First-principles data

Formula  Case  Method  Remark  Adsorption energy (negative if bound) [eV]
RuCpEt(CO)2 adsorbed on Co(0001), with a full layer of H in fcc hollows  molecular adsorption, coverage 1.19 nm⁻²  rev-vdW-DF2  not checked against measurements  -0.60